Simulation summary

Within rev-vdW-DF2, the reaction Ni(acac)2* + H* → Ni(acac)* + Hacac* on Al/Ni-terminated NiAl(110) (Hacac: acetylacetone (enol), acac: acetylacetonate) (remark: this method missed its lab check; only an estimate, as no saddle converged) is found to have an activation barrier from the separately adsorbed reactants of 0.79 eV.
Within RPBE//rev-vdW-DF2, cyclo[C(CHCH2)CHCHCHCH]* + O* → cyclo[C(CHCH)CHCHCHCH]* + OH* on Ir(111) is found to have an activation barrier from the separately adsorbed reactants of 1.60 eV.